NiRuW2 in Pmm2, +1% strain applied along the [001] axis by revTPSS → average Fermi velocity 3.467 10⁵ m/s
Al3Cu2Sr in P6/mmm by BEEF-vdW → formation energy per atom -0.29 eV atom⁻¹